PNO (I212121); WC; theoretical band gap Eg 5.2 eV
Cu2GaInS4 (I-4); HSE06; theoretical band gap Eg 1.7 eV